Simulation summary

DFT-PBEsol gives a neutral nickel antisite on the selenium site (Ni_Se) (next to 4 Co) in NiCo5Se8 (space group I-4m2) (28-atom supercell, referenced to the pure elements) a ΔE_f of 3.36 eV.
hybrid DFT (HSE06) predicts that the neutral iridium vacancy (V_Ir) (site 1 of 3) in Ir5Sr2Ge4 (space group Fmmm) (33-atom supercell, referenced to the pure elements) (remark: doubtful: it includes the strain energy of another functional's geometry) has a ΔE_f of 2.23 eV.
r²SCAN+rVV10 gives the neutral bromine vacancy (V_Br) in MoOBr4 (space group I4) (30-atom supercell, referenced to the pure elements) a ΔE_f of 1.35 eV.
DFT-PBEsol gives a neutral La vacancy (7-fold site) in La3Pd4 (space group P21/m) (28-atom cell, La-rich) a ΔE_f of 2.82 eV.
hybrid DFT (HSE06) gives the neutral molybdenum vacancy (V_Mo) in MoW7 (space group R-3m) (in the molybdenum-rich limit, using a cell of 32 atoms) (remark: doubtful: it includes the strain energy of another functional's geometry) a ΔE_f of 4.08 eV.
hybrid DFT (HSE06) predicts that neutral carbon in an interstitial position (C_i) in GaIn8Ca2 (space group P4/mmm) (33-atom supercell, referenced to the pure elements) (remark: doubtful: it includes the strain energy of another functional's geometry) has a ΔE_f of 2.63 eV.
hybrid DFT (HSE06) gives neutral carbon in an interstitial position (C_i) in CuIr3 (space group C2/m) (in the iridium-rich limit, using a cell of 36 atoms) (remark: doubtful: it includes the strain energy of another functional's geometry) a ΔE_f of 1.48 eV.
hybrid DFT (HSE06) gives a neutral ruthenium self-interstitial (Ru_i) in In5Ru4La9 (space group I4/mmm) (36-atom supercell, referenced to the pure elements) (remark: doubtful: it includes the strain energy of another functional's geometry) a ΔE_f of 0.68 eV.
DFT (r2SCAN) gives a neutral Ru-on-Ni antisite (next to 11 Ni and 1 Ru) in RuNi8 (space group I4/mmm) (27-atom cell, Ni-rich) a ΔE_f of 0.21 eV.
DFT (r2SCAN) predicts that a neutral chlorine self-interstitial (Cl_i) in manganese(IV) chloride (space group P2/c) (in the chlorine-rich limit, using a cell of 30 atoms) (remark: doubtful: it includes the strain energy of another functional's geometry) has a ΔE_f of 0.86 eV.
DFT (r2SCAN) gives a neutral In vacancy (site 2 of 2) in CdIn2Se4 (space group I-42m) (28-atom cell, from the pure elements) a ΔE_f of 4.21 eV.
MACE-MPA-0 (machine-learned potential) gives the neutral palladium vacancy (V_Pd) (site 1 of 2) in Pd6YCa (space group P-6m2) (24-atom supercell, referenced to the pure elements) a ΔE_f of 1.14 eV.
PET-OMAD-S (machine-learned potential) gives a neutral magnesium antisite on the palladium site (Mg_Pd) in CuPdZrMg (space group F-43m) (32-atom supercell, referenced to the pure elements) a ΔE_f of 1.84 eV.
DFT (r2SCAN) gives the neutral carbon vacancy (V_C) (site 1 of 4) in Ta2Hf5C7 (space group C2/m) (42-atom supercell, referenced to the pure elements) a ΔE_f of 1.54 eV.
DFT (r2SCAN) predicts that a neutral lanthanum self-interstitial (La_i) in LaSrNaBr6 (space group P3) (27-atom supercell, referenced to the pure elements) has a ΔE_f of 1.77 eV.
DFT (r2SCAN) predicts that the neutral manganese vacancy (V_Mn) in MnCu2SiS4 (space group I-42m) (32-atom supercell, referenced to the pure elements) has a ΔE_f of 2.64 eV.
DFT (LDA) gives the neutral ruthenium vacancy (V_Ru) (site 1 of 3) in Ru6NbTa2Ti3 (space group I4mm) (24-atom supercell, referenced to the pure elements) (remark: doubtful: it includes the strain energy of another functional's geometry) a ΔE_f of 2.18 eV.
PET-OMat-S (machine-learned potential) gives the neutral antimony vacancy (V_Sb) (site 2 of 4) in AlIn6Sb7 (space group I-4m2) (28-atom supercell, referenced to the pure elements) a ΔE_f of 1.89 eV.
DFT-PBEsol predicts that neutral nitrogen in an interstitial position (N_i) in AgAu2Ba8P (space group P2/m) (24-atom supercell, referenced to the pure elements) has a ΔE_f of -0.72 eV.
PET-OMAD-S (machine-learned potential) gives a neutral W vacancy (site 1 of 2) in Zr3W3N4 (space group C2) (30-atom cell, from the pure elements) a ΔE_f of 1.03 eV.
DFT (LDA) gives a neutral Cd vacancy (site 2 of 4) in Cd4SnS3Te2 (space group Cm) (30-atom cell, from the pure elements) (remark: doubtful: it includes the strain energy of another functional's geometry) a ΔE_f of 1.17 eV.
DFT (LDA) predicts that the neutral lead vacancy (V_Pb) (site 1 of 2) in SnPb2Mg2S5 (space group R3m) (30-atom supercell, referenced to the pure elements) (remark: doubtful: it includes the strain energy of another functional's geometry) has a ΔE_f of 1.48 eV.
DFT-PBEsol predicts that a neutral C vacancy (site 2 of 4) in HfTi5C3 (space group C2/m) (36-atom cell, from the pure elements) has a ΔE_f of 2.51 eV.
DFT (r2SCAN) predicts that a neutral gallium antisite on the aluminum site (Ga_Al) (site 3 of 3) in Al3Ga3AsSb5 (space group P3m1) (36-atom supercell, referenced to the pure elements) has a ΔE_f of 0.28 eV.